compound  space group  case  theory  remark  result
LiPt6Cd  No. 123  -  PET-OMAD-S (machine-learned potential)  without LO-TO splitting  maximum zone-center phonon frequency (no LO-TO splitting) 391 cm-1
trigonal Se  No. 154  -3.6% biaxial strain in the (0001) plane, other dimensions held  optB88-vdW  -  lowest zone-centre optic mode frequency (negative when imaginary) 130.8 cm-1
Li2TaNbO6  No. 148  +2.4% biaxial strain in the (0001) plane  PBEsol  -  strain energy E_s 8.419 meV per atom; avg. in-plane stress (+ = tension) 5.503 GPa
GeSi2O6  No. 5  +1% biaxial strain in the (001) plane  PET-MAD-S 1.6 (machine-learned potential)  -  strain energy E_s 0.653 meV per atom; avg. in-plane stress (+ = tension) 0.805 GPa
CdMn2ZnTe4  Cm  -  PBE  doubtful: it includes the strain energy of another functional's geometry  formation energy -0.33 eV atom⁻¹
FeCoB2  No. 38  -2% uniaxial strain along [100]  PBE  -  lattice parameter along the a axis 2.942 Å; b-axis lattice constant 2.896 Å; unit-cell parameter c 7.353 Å; density 7.231 g cm⁻³; average nearest-neighbor distance 1.964 Å; minimum distance from B to its nearest neighbors 1.816 Å
Hf2Nb2Mo2C5  Cm  -  PBEsol  -  theoretical E_gap 0.00 eV
Ba2SrTi3O9  No. 6  +0.8% biaxial strain in the (001) plane  PET-MAD-S 1.6 (machine-learned potential)  -  volume 12.7 Å3/atom
ZrHfN2  Pmmn  -  RPBE  -  DOS within ~0.2 eV of E_F 0.315 states/eV per atom
WMo4  No. 69  +1.8% shear strain between [001] and [010]  PBEsol  -  average nearest-neighbor distance 2.712 Å; minimum distance from W to its nearest neighbors 2.718 Å; longest W bond length in the first coordination shell 2.723 Å
ZrNbCN  R3m  -  PBEsol  -  formation energy -1.23 eV atom⁻¹
TaWCr2N2  No. 99  -  PET-OMat-S (machine-learned potential)  -  formation energy -0.47 eV atom⁻¹
Ni2H  No. 166  -  PET-OMat-S (machine-learned potential)  -  volume 7.8 Å3/atom
PtSSe  P3m1  P3m1 order with 12% unlike pairs  MACE-MPA-0+D3(BJ) (machine-learned potential)  -  volume 20.5 Å3/atom
Zr7P4O8  No. 2  +1.5% uniaxial strain along [010]  r2SCAN  -  lattice parameter along the a axis 6.454 Å; b-axis lattice constant 6.840 Å; unit-cell parameter c 7.771 Å; density 4.789 g cm⁻³; average nearest-neighbor distance 2.203 Å; minimum distance from P to its nearest neighbors 2.542 Å
AlVTe4  -  2D slab, -0.8% biaxial strain in its plane  PBEsol  -  DOS within ~0.2 eV of E_F 0.569 states/eV per atom; degree of spin polarisation around E_F 50.02 %; maximum spin magnetic moment on a single atom 0.961 μB; strain energy E_s 1.428 meV per atom; mean normal membrane stress (tension positive) -0.624 N/m